Simulation summary

hexagonal W₃MoSe₈ (P6̄m2, no. 187), lattice fixed to that of W₃MoS₈; GGA-PBEsol; average electron effective mass: 0.37 m_0
orthorhombic AlB₇N₄P₄ (Pmm2, no. 25); GFN1-xTB (tight binding); average electron effective mass: 0.33 m_0
trigonal Al₂PAs (P3m1, no. 156); GGA-PBEsol; average electron effective mass: 0.36 m_0
monoclinic Pb₃Si₃N₈ (Pm, no. 6); r²SCAN; average electron effective mass: 0.24 m_0
α-LiH₂N (I4̄, no. 82), under an applied pressure of 6 GPa; GLLB-SC; average electron effective mass: 0.60 m_0
Ruddlesden–Popper Ba₃Zr₂O₇, [110]–[001] shear strain: +1.5%; optB88-vdW; average electron effective mass: 0.52 m_0
cubic CdSeO₄ (cadmium selenate) (F4̄3m, no. 216), under an applied pressure of 1.5 GPa; r²SCAN; average electron effective mass: 0.38 m_0
tetragonal MnO₂ (manganese dioxide) (P4₂nm, no. 102), -0.5% axial strain in the [110] direction; GGA-PBE; average electron effective mass: 1.36 m_0
tetragonal Sr₂TiSnO₆ (P4mm, no. 99), under biaxial strain of +2.25% in the (001) plane; LDA (remark: doubtful); average electron effective mass: 3.01 m_0
trigonal SnO₂ (stannic oxide) (P3₁21, no. 152); GGA-PBEsol; average electron effective mass: 0.32 m_0; vs experimental value: SnO2 (P42/mnm): electron mass 0.3 m_e (density-of-states)
Cu2AlGaSe4 (P-3m1); GGA-PBE (remark: doubtful); average electron effective mass: 0.12 m_0
rhombohedral CsBiF₄ (R3̄m, no. 166), under an applied pressure of 1.5 GPa; GGA-PBEsol (remark: doubtful); average electron effective mass: 1.21 m_0
Zr4O7Se (Pmm2); GGA-PBEsol; average electron effective mass: 0.69 m_0
rhombohedral LiBiO₃ (lithium bismuthate) (R3̄, no. 148); r²SCAN; average electron effective mass: 0.39 m_0
W4S3Se5 (P3m1), +0.75% uniaxial strain along [0001]; LDA; average electron effective mass: 0.36 m_0
orthorhombic WMo₃Te₈ (Pmm2, no. 25); rev-vdW-DF2 (remark: doubtful); average electron effective mass: 0.48 m_0
monoclinic Ge₂GaSbTe₅ (Cm, no. 8); r²SCAN (remark: doubtful: the gap is so narrow that the bands may be inverted); average electron effective mass: 0.15 m_0
Ta2O5 (Pmmn); vdW-DF; average electron effective mass: 0.42 m_0
monoclinic Mo₄S₅Se₃ (Cm, no. 8); GFN1-xTB (tight binding) (remark: doubtful: it relaxed to a cell whose proportions differ from the given one's by over 8%); average electron effective mass: 0.89 m_0
M'-YTaO4 (P2/c), -2.4% biaxial strain in the (001) plane, other dimensions held; GGA-PBE; average electron effective mass: 1.79 m_0
rhombohedral InGaO₃ (R3̄, no. 148), under an applied pressure of 16 GPa; GGA-PBEsol; average electron effective mass: 0.22 m_0
orthorhombic GeSi₃O₈ (Pmmm, no. 47), -1.5% axial strain in the [001] direction; SCAN; average electron effective mass: 0.44 m_0
Sn₃S₄Se₂, two-dimensional crystal, +1.5% equibiaxial in-plane strain; GLLB-SC (remark: doubtful); average electron effective mass: 0.38 m_0
orthorhombic Al₂SnO₅ (Cmcm, no. 63), under biaxial strain of +1.6% in the (001) plane; GGA-PBEsol; average electron effective mass: 0.37 m_0
monoclinic CdHgZn₂S₄ (Cm, no. 8); AM05; average electron effective mass: 0.12 m_0
HfZrO4 (Cmmm), +1% biaxial strain in the (001) plane; GGA-PBE (remark: doubtful); average electron effective mass: 0.83 m_0
orthorhombic AlPb₂TaO₆ (Pmm2, no. 25); GGA-PBE (remark: doubtful); average electron effective mass: 0.45 m_0
AuGaS2 (R-3m); PW91; average electron effective mass: 0.25 m_0
NaTlZn2F6 (Pmm2), at 2.5 GPa; GGA-PBE; average electron effective mass: 0.61 m_0
monoclinic Cd₃ZnS₃Se (Pm, no. 6), +0.75% axial strain in the [010] direction; GLLB-SC; average electron effective mass: 0.15 m_0
monoclinic Pb₄S₂SeTe (Pm, no. 6); optB88-vdW; average electron effective mass: 0.33 m_0
monoclinic CuBiBr₂I₂ (P2/m, no. 10), under an applied pressure of 4.5 GPa; r2SCAN+rVV10; average electron effective mass: 0.39 m_0